Simulation summary

compound	symmetry	method	result
Sn3GeTe4	R3m	r²SCAN+rVV10	square root of the c-axis mean-square displacement (MSD) of Sn at 298 K 0.123 Å; square root of the mean-square displacement (MSD) of Sn along an axis normal to c at 298 K 0.125 Å; square root of the c-axis mean-square displacement (MSD) of Ge at 298 K 0.127 Å; square root of the mean-square displacement (MSD) of Ge along an axis normal to c at 298 K 0.141 Å; square root of the c-axis mean-square displacement (MSD) of Te at 298 K 0.117 Å; square root of the mean-square displacement (MSD) of Te along an axis normal to c at 298 K 0.111 Å
orthorhombic MnNa$_{2}$Cl$_{4}$	Pbam	r²SCAN+U	√⟨u_a²⟩ of Cl at 298 K 0.134 Å; b-axis RMS displacement of Cl at 298 K 0.137 Å; square root of the c-axis mean-square displacement (MSD) of Cl at 298 K 0.131 Å
trigonal V$_{2}$BaSiO$_{8}$	P$\bar{3}$	r2SCAN	square root of the c-axis mean-square displacement (MSD) of O at 298 K 0.102 Å; square root of the mean-square displacement (MSD) of O along an axis normal to c at 298 K 0.100 Å
ScInO3	P63/mmc	r2SCAN	square root of the c-axis mean-square displacement (MSD) of Sc at 298 K 0.070 Å; square root of the mean-square displacement (MSD) of Sc along an axis normal to c at 298 K 0.064 Å; square root of the c-axis mean-square displacement (MSD) of In at 298 K 0.079 Å; square root of the mean-square displacement (MSD) of In along an axis normal to c at 298 K 0.063 Å; square root of the c-axis mean-square displacement (MSD) of O at 298 K 0.080 Å; square root of the mean-square displacement (MSD) of O along an axis normal to c at 298 K 0.078 Å
RbGdW2O8	C2/c	r2SCAN	√⟨u_a²⟩ of Rb at 298 K 0.106 Å; b-axis RMS displacement of Rb at 298 K 0.104 Å; square root of the c-axis mean-square displacement (MSD) of Rb at 298 K 0.105 Å; √⟨u_a²⟩ of Gd at 298 K 0.079 Å; b-axis RMS displacement of Gd at 298 K 0.064 Å; square root of the c-axis mean-square displacement (MSD) of Gd at 298 K 0.069 Å
monoclinic Na$_{3}$BN$_{2}$	P2$_{1}$/c	r2SCAN	√⟨u_a²⟩ of Na at 298 K 0.119 Å; b-axis RMS displacement of Na at 298 K 0.125 Å; square root of the c-axis mean-square displacement (MSD) of Na at 298 K 0.115 Å; √⟨u_a²⟩ of B at 298 K 0.095 Å; b-axis RMS displacement of B at 298 K 0.095 Å; square root of the c-axis mean-square displacement (MSD) of B at 298 K 0.093 Å
orthorhombic gallium fluoride	Cmcm	r2SCAN	√⟨u_a²⟩ of Ga at 298 K 0.072 Å; b-axis RMS displacement of Ga at 298 K 0.073 Å; square root of the c-axis mean-square displacement (MSD) of Ga at 298 K 0.070 Å; √⟨u_a²⟩ of F at 298 K 0.104 Å; b-axis RMS displacement of F at 298 K 0.103 Å; square root of the c-axis mean-square displacement (MSD) of F at 298 K 0.102 Å
trigonal yttrium oxyselenide	P$\bar{3}$m1	r2SCAN	square root of the c-axis mean-square displacement (MSD) of Y at 298 K 0.065 Å; square root of the mean-square displacement (MSD) of Y along an axis normal to c at 298 K 0.065 Å; square root of the c-axis mean-square displacement (MSD) of O at 298 K 0.073 Å; square root of the mean-square displacement (MSD) of O along an axis normal to c at 298 K 0.077 Å; square root of the c-axis mean-square displacement (MSD) of Se at 298 K 0.068 Å; square root of the mean-square displacement (MSD) of Se along an axis normal to c at 298 K 0.075 Å
Ag2Cr3SbS8	R-3m	r2SCAN	square root of the c-axis mean-square displacement (MSD) of Ag at 298 K 0.101 Å; square root of the mean-square displacement (MSD) of Ag along an axis normal to c at 298 K 0.122 Å; square root of the c-axis mean-square displacement (MSD) of Cr at 298 K 0.079 Å; square root of the mean-square displacement (MSD) of Cr along an axis normal to c at 298 K 0.080 Å; square root of the c-axis mean-square displacement (MSD) of Sb at 298 K 0.074 Å; square root of the mean-square displacement (MSD) of Sb along an axis normal to c at 298 K 0.087 Å
gamma-tantalum oxynitride	-	r2SCAN	√⟨u_a²⟩ of Ta at 298 K 0.057 Å; b-axis RMS displacement of Ta at 298 K 0.055 Å; square root of the c-axis mean-square displacement (MSD) of Ta at 298 K 0.058 Å; √⟨u_a²⟩ of O at 298 K 0.100 Å; b-axis RMS displacement of O at 298 K 0.085 Å; square root of the c-axis mean-square displacement (MSD) of O at 298 K 0.078 Å
Nd<sub>3</sub>CuGeS<sub>7</sub>	#173	r2SCAN	square root of the c-axis mean-square displacement (MSD) of Nd at 298 K 0.089 Å; square root of the mean-square displacement (MSD) of Nd along an axis normal to c at 298 K 0.082 Å; square root of the c-axis mean-square displacement (MSD) of Cu at 298 K 0.135 Å; square root of the mean-square displacement (MSD) of Cu along an axis normal to c at 298 K 0.091 Å; square root of the c-axis mean-square displacement (MSD) of Ge at 298 K 0.075 Å; square root of the mean-square displacement (MSD) of Ge along an axis normal to c at 298 K 0.086 Å
rhombohedral Sr$_{7}$SnB$_{6}$O$_{18}$	R$\bar{3}$	r2SCAN	square root of the c-axis mean-square displacement (MSD) of Sr at 298 K 0.089 Å; square root of the mean-square displacement (MSD) of Sr along an axis normal to c at 298 K 0.097 Å; square root of the c-axis mean-square displacement (MSD) of Sn at 298 K 0.065 Å; square root of the mean-square displacement (MSD) of Sn along an axis normal to c at 298 K 0.068 Å; square root of the c-axis mean-square displacement (MSD) of B at 298 K 0.080 Å; square root of the mean-square displacement (MSD) of B along an axis normal to c at 298 K 0.084 Å
monoclinic VBaF$_{7}$	P2$_{1}$/m	r2SCAN	√⟨u_a²⟩ of F at 298 K 0.145 Å; b-axis RMS displacement of F at 298 K 0.164 Å; square root of the c-axis mean-square displacement (MSD) of F at 298 K 0.149 Å
tetragonal W$_{3}$Ta$_{5}$	P4/mmm	r2SCAN	square root of the c-axis mean-square displacement (MSD) of Ta at 298 K 0.057 Å; square root of the mean-square displacement (MSD) of Ta along an axis normal to c at 298 K 0.060 Å; square root of the c-axis mean-square displacement (MSD) of W at 298 K 0.058 Å; square root of the mean-square displacement (MSD) of W along an axis normal to c at 298 K 0.056 Å
orthorhombic Al$_{2}$Ba$_{3}$As$_{4}$	Pnma	r²SCAN+rVV10	√⟨u_a²⟩ of Ba at 298 K 0.113 Å; b-axis RMS displacement of Ba at 298 K 0.113 Å; square root of the c-axis mean-square displacement (MSD) of Ba at 298 K 0.107 Å; √⟨u_a²⟩ of Al at 298 K 0.100 Å; b-axis RMS displacement of Al at 298 K 0.094 Å; square root of the c-axis mean-square displacement (MSD) of Al at 298 K 0.097 Å
tetragonal lanthanum oxybromide	P4/nmm	r2SCAN	square root of the c-axis mean-square displacement (MSD) of La at 298 K 0.106 Å; square root of the mean-square displacement (MSD) of La along an axis normal to c at 298 K 0.074 Å; square root of the c-axis mean-square displacement (MSD) of O at 298 K 0.116 Å; square root of the mean-square displacement (MSD) of O along an axis normal to c at 298 K 0.081 Å; square root of the c-axis mean-square displacement (MSD) of Br at 298 K 0.118 Å; square root of the mean-square displacement (MSD) of Br along an axis normal to c at 298 K 0.112 Å